Task: estimate the r2SCAN result for Mg at the Σ5 (001) twist GB in bcc Mo (replacing the most tightly squeezed molybdenum atom, one solute atom for every 0.99 nm²) (remark: this method missed its lab check).
Answer: impurity segregation energy with respect to the substitutional position in bulk Mo (negative = attractive) 0.06 eV

Q: What does RPBE give for Mn segregant at the Al-terminated Mo(110)/α-Al2O3(0001) coincidence interface (area per solute 0.77 nm², supercell with 11:4 surface cells, rotation angle 7.1°, in-plane strains in Al2O3 of 2.4% and -3.9%) (remark: not checked against measurements; an idealized interface, with no sites tried inside the Al2O3; the cell's two interfaces act on each other across the thin layer)?
A: The segregation energy at the preferred site with respect to the substitutional position in bulk Mo (negative = exothermic) is -0.52 eV.